{"compound": "gallium on the silicon site near the interface of a-SiO2 on a-InGaZnO4", "system": "z = 1.3 Å into a-SiO2 (z = 0 at interface 1), bonding neighbors: 4 O", "method": "HSE", "remark": "one site in one model; shallow levels aren't counted", "stable charge state at the a-InGaZnO4 VBM [e]": 1, "stable charge state at the CBM of amorphous InGaZnO4 [e]": -1}